Simulation summary

Task: estimate the HSE06@PBE result for an isolated sheet of MoSeTe (-1.2% biaxial strain in its plane).
Answer: calculated band gap E_g 1.82 eV